Computed values

The reaction [C4H9S]* + HfCp2Cl2 → Cl* + [C4H9S]Hf(C5H5)2Cl (HfCp2Cl2 = dichlorobis(cyclopentadienyl)hafnium) at a full inhibitor layer of butanethiol (bound by BuSH → C4H9S* + ½ H2; 5.7 per nm²), less one molecule per cell, on clean ruthenium (0001) surface (1.57 nm² surface unit cell) was studied in rev-vdW-DF2//r2SCAN+rVV10 (remark: not checked against measurements), where its ΔEr for non-interacting reactants going to non-interacting products equals 1.07 eV.